{"formula": "trigonal Ge2Sc2S5", "sg": "P-3m1", "xc": "DFT-LDA", "theoretical smallest direct gap [eV]": 0.848}
{"formula": "tetragonal Al4Ag3", "sg": "I4/mmm", "case": "point defect N_i⁰, supercell of 35 atoms", "xc": "r²SCAN", "density of states within about 0.4 eV of the Fermi level [states/eV per atom]": 0.315}
{"formula": "rhombohedral Zr2Hf2N3", "sg": "R3m", "xc": "GGA-PBE", "remark": "doubtful", "density of states within about 0.4 eV of the Fermi level [states/eV per atom]": 0.427}
{"formula": "trigonal ZrPCl", "sg": "P3m1", "case": "two-dimensional (2D) nanosheet, 3L", "xc": "PET-OMAD-S+D3(BJ) (machine-learned potential)", "cleavage energy [J/m²]": 0.62}
{"formula": "trigonal SnSi5C6", "sg": "P3m1", "xc": "DFT-LDA", "theoretical widest gap near the Fermi level [eV]": 0.862, "theoretical gap between filled and empty levels [eV]": 0.862}
{"formula": "Al2InP3", "case": "(010) thin film, roughly 12 Å in thickness, a {110} face of the cubic parent, outermost phosphorus substituted with arsenic", "xc": "GGA-PBE", "mean distance to the nearest neighbour [Å]": 2.405, "height between the outermost atoms [Å]": 10.91, "distance from a replaced site to the nearest atom of the rest of the film [Å]": 2.438}
{"formula": "rhombohedral Sb2Se2Te", "sg": "R3m", "case": "two-dimensional (2D) nanosheet, 3L", "xc": "DFT-LDA", "remark": "doubtful: the gap is so narrow that the bands may be crossed or inverted", "theoretical band gap [eV]": 0.08}
{"formula": "trigonal GaIn2PAs2", "sg": "P3m1", "case": "(11-20) surface plane, 8.3 Å slab", "xc": "HSE", "theoretical band gap [eV]": 1.82}
{"formula": "rhombohedral SnZn2SiO6", "sg": "R3", "xc": "rigid-ion Morse (force field)", "volume [Å³ per atom]": 10.1}
{"formula": "orthorhombic Ti2CN", "sg": "Pmmn", "case": "(010) surface plane, 6.4 Å slab", "xc": "r²SCAN", "density of states within about 0.2 eV of the Fermi level [states/eV per atom]": 0.282}
{"formula": "tetragonal In3P2As", "sg": "I-4m2", "case": "point defect As_In⁰ (next to 4 P), 30-atom supercell, referenced to the pure elements", "xc": "r2SCAN+D3(BJ)", "remark": "doubtful: it includes the strain energy of another functional's geometry", "defect formation energy [eV]": 2.23}
{"formula": "zinc-blende GaP", "sg": "F-43m", "case": "(110) surface, 13.5 Å film", "xc": "GGA-PBE", "theoretical smallest direct gap [eV]": 1.623, "experiment": "bulk GaP (F-43m): smallest direct gap = 2.76 eV (300 K)"}
{"formula": "trigonal TiSiO4", "sg": "P321", "case": "point defect B_Si, substitution level 1/6", "xc": "GGA-PBEsol", "net spin moment of the cell [μB]": 1, "largest spin moment on one atom [μB]": 0.223}
{"formula": "orthorhombic In8CuAu", "sg": "C222", "case": "(010) surface plane, 11.9 Å slab", "xc": "PET-OMat-S (machine-learned potential)", "surface energy [J/m²]": 0.31}
{"formula": "tetragonal PdIrGe", "sg": "P4/nmm", "case": "point defect Ga_Ge, substitution level 1/8", "xc": "r²SCAN", "substitution energy [eV]": 0.19}
{"formula": "C15 ScIr2", "sg": "Fd-3m", "case": "Pt substituting for Ir, 6.25% Pt", "xc": "GGA-PBEsol", "density of states within about 0.4 eV of the Fermi level [states/eV per atom]": 0.744}
{"formula": "tetragonal Ga2InYN4", "sg": "I-4", "case": "point defect Pb_Y, substitution level 1/4", "xc": "GGA-PBEsol", "substitution energy [eV]": 4.69}
{"formula": "TiTaVN3", "sg": "C2", "xc": "PET-OMAD-S (machine-learned potential)", "volume [Å³ per atom]": 9.5}
{"formula": "rhombohedral NiRu", "sg": "R-3m", "xc": "LDA (VWN)", "density of states within about 0.4 eV of the Fermi level [states/eV per atom]": 1.440}
{"formula": "rhombohedral Ti4C3N", "sg": "R-3m", "xc": "GGA-PBEsol", "density of states within about 0.4 eV of the Fermi level [states/eV per atom]": 0.218}
{"formula": "diamond-cubic Ge", "sg": "Fd-3m", "case": "(311) surface plane, 5.2 Å layer with hydrogen surface passivation", "xc": "GGA-PBE", "theoretical smallest direct gap [eV]": 1.924}
{"formula": "monoclinic ordered Zr0.5Ti0.5O2", "sg": "C2/m", "case": "(100) surface plane, 15.2 Å slab", "xc": "PBEsol+U", "remark": "doubtful: it includes the strain energy of another functional's geometry", "surface energy [J/m²]": 1.20}
{"formula": "Nb2Cr2CN", "sg": "P21/m", "case": "(010) surface, 9.1 Å film", "xc": "HSE", "remark": "doubtful: this k-mesh is coarse for a metal", "work function [eV]": 3.72}
{"formula": "orthorhombic ordered Sn0.5Si0.5O2", "sg": "C2221", "case": "(110) surface plane, 5.1 Å slab", "xc": "PW91", "electron affinity [eV]": 5.63}
{"formula": "t-HfO2", "case": "(100) surface plane, 7.1 Å slab", "xc": "PBE+rVV10L", "theoretical smallest direct gap [eV]": 3.764, "experiment": "bulk HfO2 (phase not stated): smallest direct gap = 5.9 eV"}
{"formula": "Na3PSe4", "sg": "P-421c", "xc": "revTPSS", "hole mass (harmonic mean over directions) [m_e]": 0.746}
{"formula": "BaMgSi", "sg": "P4/nmm", "case": "(100) surface, 9.2 Å film", "xc": "rev-vdW-DF2", "density of states within about 0.2 eV of the Fermi level [states/eV per atom]": 0.260}
{"formula": "gamma′-Co3Ta", "case": "(111) surface plane, 4.1 Å slab", "xc": "LDA (VWN)", "remark": "doubtful: it includes the strain energy of another functional's geometry", "surface energy [J/m²]": 3.14}
{"formula": "cubic PtZrGe", "sg": "F-43m", "case": "(110) surface plane, 10.8 Å slab", "xc": "HSE06@PBE", "electron affinity [eV]": 3.73}
{"formula": "monoclinic Ga2Te3", "sg": "Cc", "case": "(010) surface plane, 6.4 Å slab", "xc": "HSE06@PBE", "theoretical smallest direct gap [eV]": 1.571}
{"formula": "Tl3Th", "case": "(111) thin film, thickness ≈ 11 Å, La substituted for the outermost Th", "xc": "GGA-PBEsol", "remark": "doubtful", "work function [eV]": 3.64}
{"formula": "Si5C3Ge2", "sg": "I-4m2", "xc": "GGA-PBEsol", "density of states within about 0.4 eV of the Fermi level [states/eV per atom]": 0.227}